First-principles data

Q: What does r²SCAN+rVV10 give for C9H14O3 in P-1, No. 2?
A: The electron density-of-states effective mass is 3.4 m_0, the effective density of states at the conduction band edge at 300 K is 1.6e+20 cm⁻³, the spacing of the two lowest CBs is 0.20 eV, the effective mass of a hole (m*_h) is 45 m_0, the hole DOS effective mass is 20 m_0 and the hole effective density of states (Nv) at 300 K is 2.3e+21 cm⁻³.

Q: What does r2SCAN meta-GGA give for IrKNa2O4 in I-4, No. 82?
A: The electron density-of-states effective mass is 0.96 m_0, the effective density of states at the conduction band edge at 300 K is 2.4e+19 cm⁻³, the spacing of the two lowest conduction bands in the spin channel of the CBM is 4.40 eV, the energy separation to the opposite-spin conduction band minimum is 0.47 eV, the effective mass of a hole (m*_h) is 13 m_0 and the hole DOS effective mass is 11 m_0.

Q: What does r2SCAN meta-GGA give for CuMg14O16Zn in Pmmm, No. 47?
A: The electron density-of-states effective mass is 7.3 m_0, the effective density of states at the conduction band edge at 300 K is 5e+20 cm⁻³, the spacing of the two lowest conduction bands in the spin channel of the CBM is 2.58 eV, the effective mass of a hole (m*_h) is 4.8 m_0, the hole DOS effective mass is 5.3 m_0 and the hole effective density of states (Nv) at 300 K is 3.1e+20 cm⁻³.

Q: What does r²SCAN+U give for MoO8RbS2 in P-3, No. 147?
A: The electron density-of-states effective mass is 10 m_0, the effective density of states at the conduction band edge at 300 K is 8.3e+20 cm⁻³, the spacing of the two lowest conduction bands in the spin channel of the CBM is 0.00 eV, the energy separation to the opposite-spin conduction band minimum is 0.17 eV, the effective mass of a hole (m*_h) is 22 m_0 and the hole DOS effective mass is 17 m_0.

Q: What does r²SCAN+rVV10 give for AcClTe in Pnma, No. 62?
A: The electron density-of-states effective mass is 0.44 m_0, the effective density of states at the conduction band edge at 300 K is 7.3e+18 cm⁻³, the spacing of the two lowest CBs is 0.97 eV, the effective mass of a hole (m*_h) is 1.1 m_0, the hole DOS effective mass is 1.3 m_0 and the hole effective density of states (Nv) at 300 K is 3.9e+19 cm⁻³.

Task: estimate the r2SCAN meta-GGA result for AcGaO6Ru in P-31c, No. 163.
Answer: electron density-of-states effective mass 4.3 m_0, effective density of states at the conduction band edge at 300 K 2.2e+20 cm⁻³, spacing of the two lowest conduction bands in the spin channel of the CBM 0.00 eV, effective mass of a hole (m*_h) 8.3 m_0, hole DOS effective mass 11 m_0 and hole effective density of states (Nv) at 300 K 8.6e+20 cm⁻³

Q: What does r2SCAN meta-GGA give for O7OsSm3 in Cmcm, No. 63?
A: The electron density-of-states effective mass is 3.6 m_0, the effective density of states at the conduction band edge at 300 K is 1.7e+20 cm⁻³, the spacing of the two lowest conduction bands in the spin channel of the CBM is 0.00 eV, the effective mass of a hole (m*_h) is 12 m_0, the hole DOS effective mass is 15 m_0 and the hole effective density of states (Nv) at 300 K is 1.4e+21 cm⁻³.

Q: What does r2SCAN meta-GGA give for C4HgN4Se4Zn in I-4, No. 82?
A: The electron density-of-states effective mass is 1.6 m_0, the effective density of states at the conduction band edge at 300 K is 5e+19 cm⁻³, the spacing of the two lowest CBs is 1.57 eV, the effective mass of a hole (m*_h) is 4.8 m_0, the hole DOS effective mass is 8.7 m_0 and the hole effective density of states (Nv) at 300 K is 6.4e+20 cm⁻³.